DFT results

Compound	Case	Theory	Result
gaseous Nb(OEt)	name: ethoxoniobium	ωB97M-V//ωB97X-D3(BJ)	Nb 5s AO contribution to the ionized MO (vertical ionization) 44 %; Nb 4d AO contribution to the ionized MO (vertical ionization) 40 %; O 2p AO contribution to the ionized MO (vertical ionization) 4 %; proportion of the orbital losing an electron on vertical ionization that is not described by the free atoms' occupied shells 9 %; r_rms of the orbital vacated on vertical ionisation 1.7 Å
gaseous NbO	name: niobium monoxide	ωB97M-V//ωB97X-D3(BJ)	Nb 5s AO contribution to the ionized MO (vertical ionization) 80 %; Nb 4d AO contribution to the ionized MO (vertical ionization) 8 %; proportion of the orbital losing an electron on vertical ionization that is not described by the free atoms' occupied shells 9 %; r_rms of the orbital vacated on vertical ionisation 1.9 Å